Within HSE, an O vacancy near the interface of amorphous HfO2 on amorphous In3GaZn2O8 (6.4 Å into the amorphous In3GaZn2O8 from interface 1, at a site bonded to 1 Ga + 2 In + 1 Zn) (remark: one site in one model; a metastable level; the glass itself may hold the carrier; not converged with the cell's size; this method missed its lab check; includes rebonding) is found to have a vertical level above valence band of amorphous In3GaZn2O8 (charge +1 to 0) of 2.89 eV, a relaxation energy after the vertical transition (charge +1 to 0) of 0.95 eV, a vertical level above valence band of amorphous In3GaZn2O8 (charge 0 to +1) of 0.06 eV, a relaxation energy after the vertical transition (charge 0 to +1) of 1.87 eV and a mass-weighted displacement ΔQ between the charge states (+1/0) of 18.6 amu^½ Å.